Simulation summary

wurtzite AlN, complex formed by a substitutional oxygen impurity at the nitrogen site and a substitutional oxygen impurity at the nitrogen site, charge +1, spin 1/2, about Cs symmetry, nucleus: Al with 2 N at 1.88 to 1.91 Å and 2 O at 1.99 to 2.00 Å, with the most spin
functional: HSE06
remark: this charge is never the stable one
quadrupole coupling eQVzz/h of ²⁷Al: 13.3 MHz
field-gradient asymmetry η: 0.62
net spin on the atom (in its Voronoi cell): 0.264 electrons
net s spin on the atom (in its PAW sphere): 0.046 electrons
net p spin on the atom (in its PAW sphere): 0.048 electrons
net d spin on the atom (in its PAW sphere): 0.011 electrons

zincblende GaP [F-43m], beryllium in an interstitial position, in the lowest form on its migration path
functional: PBEsol
remark: not checked against measurements
isotropic principal value of the elastic dipole (positive if it expands the crystal) (charge +2, Fermi level at the valence band top): 5.2 eV

C2H4 on clean Cu2O(111), coverage 0.81 per nm², intact
functional: r2SCAN+rVV10
shortest bond from adsorbate C to surface Cu: 2.02 Å
largest change in C-C bond length on adsorption: 0.052 Å
largest change in C-H bond length on adsorption: 0.003 Å

aqueous-phase Hf–O bond breaking by H3PO4 in the Hf(OH)3-OTi(OH)3 cluster modelling doped or mixed-composition HfO2, 3 further explicit waters, etchant at 1 mol/L, a path on which the metal first binds the new group
functional: r2SCAN-D4/SMD//B3LYP-D4
remark: this method missed its lab check; includes the metal's uptake of water; the metal may hold too few waters; forms with a further bridge, which can be much lower, were left out
Gibbs energy of the product complex relative to the separated reactants (25 °C): -82.2 kJ/mol

vacancy-compensated Ge-doped Zn0.67Mg0.33O in the layered hexagonal phase, kept flat, with 4.17% Ge and 4.17% vacancies per cation site, stress-free, one quasi-random Zn28Mg16Ge2O48 cell
functional: LDA
remark: the same calculation in HSE06 missed its lab check
calculated band gap (counting any defect levels): 1.26 eV

gas-phase protolysis Ru(CH3)Cp(CO)2 + HI → Ru(CH3)I(CO)2 + CpH
functional: transition-state theory with Eckart tunneling on r2SCAN-D4//ωB97X-D3(BJ)
remark: the same calculation in ωB97M-V missed its lab check on rates
log10 of the rate constant in cm³ molecule⁻¹ s⁻¹ (100 °C, high-pressure limit): -27.7
log10 of the rate constant in cm³ molecule⁻¹ s⁻¹ (200 °C, high-pressure limit): -24.8
log10 of the rate constant in cm³ molecule⁻¹ s⁻¹ (300 °C, high-pressure limit): -22.8
log10 of the rate constant in cm³ molecule⁻¹ s⁻¹ (400 °C, high-pressure limit): -21.4

cubic diamond (C), complex formed by substitutional sulfur and hydrogen in an interstitial position, net spin 0 μB at charge +1 and 1 μB at charge 0
functional: HISS
remark: this method missed its lab check
transition level above valence band (+1/0): 4.53 eV
transition level below conduction band (+1/0): 1.49 eV

amorphous multicomponent oxide with In, Ga and Zn cations in a mole ratio of 1:2:1, O atom (bonded to 1 In and 2 Ga; to 1 In, 2 Ga and 1 Zn without the defect; 2.33 Å from the defect) at an O vacancy (charge 0; the missing O was bonded to 1 In and 2 Ga; nearest metals Ga at 1.4 Å, Ga at 1.5 Å, In at 3.3 Å, In at 3.4 Å and Ga at 3.5 Å)
functional: r2SCAN
remark: such values missed their lab check; a learned potential made the glass; includes a lasting rearrangement of the glass
quadrupole coupling C_Q of ¹⁷O: -3.26 MHz
field-gradient asymmetry η: 0.84